When a Zn atom (with a share of the trapped electrons; neighbours O at 1.94, 2.02 and 2.11 Å; nearest metal Ga at 2.58 Å; 1.56 Å from the defect) at an O vacancy with one H 2.3 Å away (charge -1; as H on metal; the missing O was bonded to 1 In and 2 Ga; the metals nearest to the vacant site are Ga at 1.5 Å, Zn at 1.6 Å, Zn at 2.3 Å, Ga at 2.5 Å and Ga at 3.0 Å) in amorphous-phase InGaZnO4 is calculated with r2SCAN (remark: a learned potential made the glass; metals trap two of the electrons, and in HSE06 such forms are almost never as stable as charge +1), the s-electron gain inside the atomic sphere vs. the same atom with no defect is 0.08.